DFT results

Q: What does GGA-PBEsol give for F4 Na3 Rb1 in Pm-3m?
A: The elastic Debye temperature θD is 354.2 K.

Task: estimate the MACE-MPA-0 (machine-learned potential) result for Ba2 O1 S5 Ti2 in I4/mmm.
Answer: elastic Debye temperature θD 378.7 K

Task: estimate the PET-OMAD-S (machine-learned potential) result for Bi1 S1 Sb1 Te2 in Cm.
Answer: elastic Debye temperature θD 167.4 K

Task: estimate the GGA-PBEsol result for Al1 Au1 Ga1 in P4mm.
Answer: elastic Debye temperature θD 223.5 K

Task: estimate the PET-OMAD-S (machine-learned potential) result for Al5 As3 P2 in Cm.
Answer: elastic Debye temperature θD 408.3 K

Task: estimate the PET-OMat-S (machine-learned potential) result for Co1 Ti5 in R-3m.
Answer: elastic Debye temperature θD 433.9 K

Task: estimate the MACE-MPA-0 (machine-learned potential) result for C3 Ge2 Si1 in Cm.
Answer: elastic Debye temperature θD 535.2 K

Task: estimate the rigid-ion Morse (force field) result for Ge1 O4 Zr1 in P2_1/c.
Answer: elastic Debye temperature θD 729.8 K

Q: What does rigid-ion Morse (force field) give for Ge1 O8 Si2 Sn1 in P2 (remark: doubtful: it relaxed to a cell whose proportions differ from the given one's by over 8%)?
A: The elastic Debye temperature θD is 692.0 K.

Task: estimate the PET-MAD-S 1.6 (machine-learned potential) result for Bi1 Sb3 V6 in R3m.
Answer: elastic Debye temperature θD 278.8 K

Task: estimate the GGA-PBE result for Al3 In2 N6 Sc1 in Cm.
Answer: elastic Debye temperature θD 546.2 K

Q: What does MACE-MPA-0 (machine-learned potential) give for Al2 As1 In2 P3 in Cmm2?
A: The elastic Debye temperature θD is 347.9 K.

Task: estimate the MACE-MPA-0 (machine-learned potential) result for Be3 S1 Se3 Te2 Zn3 in P31m.
Answer: elastic Debye temperature θD 301.1 K

Task: estimate the GGA-PBEsol result for SnGe2SeTe2 in P3m1.
Answer: elastic Debye temperature θD 244.9 K

Q: What does r²SCAN give for Ag2 Ga1 In1 Te4 in I-4?
A: The elastic Debye temperature θD is 174.7 K.

Q: What does GGA-PBE give for As3 Ga1 In5 P3 in P31m (remark: doubtful)?
A: The elastic Debye temperature θD is 256.4 K.

Task: estimate the GFN1-xTB (tight binding) result for ZrGeSi4N8 in Pm.
Answer: elastic Debye temperature θD 519.8 K

Task: estimate the MACE-MPA-0 (machine-learned potential) result for Hf2 Hg1 O6 Zn1 in R3.
Answer: elastic Debye temperature θD 253.5 K

Q: What does GGA-PBEsol give for Cd1 Mg2 O2 S1 Te1 Zn1 in Pm?
A: The elastic Debye temperature θD is 199.6 K.

Task: estimate the MACE-MPA-0 (machine-learned potential) result for Al1 Ga1 In1 O6 Sc1 in Cm.
Answer: elastic Debye temperature θD 468.8 K

Q: What does PET-OMat-S (machine-learned potential) give for Ge1 N8 Si3 Zr2 in R-3m?
A: The elastic Debye temperature θD is 556.4 K.

Q: What does r²SCAN give for Nb1 Si4 W1 in P-1?
A: The elastic Debye temperature θD is 643.6 K.

Q: What does MACE-MPA-0+D3(BJ) (machine-learned potential) give for Ge2 N4 Sn1 in P2_1/m?
A: The elastic Debye temperature θD is 410.4 K.

Task: estimate the r²SCAN+rVV10 result for Mo2WO9 in Cmmm.
Answer: elastic Debye temperature θD 655.6 K

Task: estimate the GGA-PBE result for Zr2SnSiO8 in I-4m2.
Answer: elastic Debye temperature θD 509.4 K

Q: What does GGA-PBEsol give for SiGe3 in P-4m2?
A: The elastic Debye temperature θD is 395.6 K.

Task: estimate the rigid-ion Morse (force field) result for SnGeTi2O8 in P3.
Answer: elastic Debye temperature θD 296.9 K

Q: What does GGA-PBEsol give for ScIn3N4 in Pm-3m?
A: The elastic Debye temperature θD is 544.1 K.

Q: What does GGA-PBEsol give for Ni2AsBi in P-6m2?
A: The elastic Debye temperature θD is 241.8 K.

Task: estimate the PET-OMAD-S (machine-learned potential) result for As4 Ga2 In3 P1 in Imm2.
Answer: elastic Debye temperature θD 263.6 K

Q: What does PET-OMat-S (machine-learned potential) give for Al5 Ga1 N4 P2 in P31m?
A: The elastic Debye temperature θD is 668.9 K.

Task: estimate the PET-OMAD-S (machine-learned potential) result for Al1 As6 In5 in Cm.
Answer: elastic Debye temperature θD 244.5 K